* tetragonal GaIn2BAs4 (I-42m): PET-OMAD-S (machine-learned potential) volume 22.6 Å³ per atom
* dolomite (MgCaC2O6), +0.8% uniaxial strain along [11-20]: GW (G₀W₀@r2SCAN) calculated smallest direct gap 9.345 eV
* tetragonal Pd2Co3 (P4/mmm), on the lattice of Co3Ni2: DFT (r2SCAN) elastic constant C13 326.7 GPa, elastic constant C33 520.8 GPa, elastic constant C44 207.8 GPa, largest spin moment on one atom 1.986 μB, Poisson's ratio (Hill average) 0.340, longitudinal speed of sound in a polycrystal 7.130 km/s
* triclinic TeI (P-1): rev-vdW-DF2 (remark: doubtful: it relaxed to a cell whose proportions differ from the given one's by over 8%) mean electron mass 0.29 electron masses
* rhombohedral Ga2SrAs2 (R-3m): SevenNet-l3i5 (machine-learned potential) volume 25.3 Å³ per atom
* CaLaMg (I4mm): SevenNet-l3i5 (machine-learned potential) lowest optical phonon at the zone centre (negative if imaginary) 84.35 cm⁻¹
* BaCaCd4As4 (Cmmm): SevenNet-0 (machine-learned potential) lowest optical phonon at the zone centre (negative if imaginary) -69.57 cm⁻¹
* rhombohedral IrS2 (R-3m): r2SCAN+rVV10 mean Fermi velocity 2.899 10⁵ m/s
* tetragonal GaNi9Sc2 (P4/mmm), +1.2% biaxial strain in the (001) plane: DFT (PBEsol) lattice constant a 3.678 Å, lattice constant c 10.55 Å, density 8.006 g/cm³, mean distance to the nearest neighbour 2.520 Å, shortest distance from Ni to its first shell of neighbours 2.458 Å, longest distance from Ni to its first shell of neighbours 2.601 Å
* monoclinic YSO (C2/m), Cm order with 54% unlike pairs: DFT (PBEsol) energy relative to the Cm order with 82% unlike pairs 263.9 meV/atom
* tetragonal HgSn4SeTe4 (I4mm): DFT (r2SCAN) density of states within about 0.2 eV of the Fermi level 0.255 states/eV per atom
* C14N2H6SeS (P1): HSE06+D3(BJ) calculated band gap 2.17 eV
* monoclinic ZnAg2SiSSe3 (Cm): WC calculated band gap 0.89 eV
* monoclinic TiNa2In3O6 (C2/m): DFT (r2SCAN) density 4.887 g/cm³, mean distance to the nearest neighbour 2.079 Å, lattice constant a 12.53 Å, lattice constant b 9.999 Å, lattice constant c 5.837 Å, β of the conventional cell 96.92 °
* trigonal MnNa2F6 (P-31m): vdW-DF-C09 (remark: doubtful: it includes the strain energy of another functional's geometry) energy of formation -2.74 eV per atom
* cubic V6GePb (Pm-3), at 6 GPa: DFT (r2SCAN) (remark: doubtful: two programs disagree under PBEsol) refractive index at 589 nm 3.358, extinction coefficient at 589 nm 3.811
* tetragonal BiAu2Pt2Ba2AsP2 (P4mm): TPSS (remark: doubtful) density of states within about 0.2 eV of the Fermi level 0.315 states/eV per atom
* NbSe (P4/nmm): DFT (PBEsol) energy of formation -0.62 eV per atom
* LaGdNi4Ga2 (P-6m2), at 12 GPa: DFT (r2SCAN) net moment 0.89 μB per atom
* Mg2Sn5S5Se2 (R3m): DFT (r2SCAN) density of states within about 0.4 eV of the Fermi level 0.053 states/eV per atom
* trigonal Sb3AlN2As2 (P3m1): hybrid DFT (HSE06) volume 23.6 Å³ per atom
* Ta2Co12AlGa (I4/mmm): DFT (r2SCAN) net moment 0.72 μB per atom
* CaMgPF (P4/nmm): r2SCAN+rVV10 mean electron mass 0.41 electron masses
* NaRhAs (P213): SevenNet-0 (machine-learned potential) (remark: without LO-TO splitting) top optical phonon 277 cm⁻¹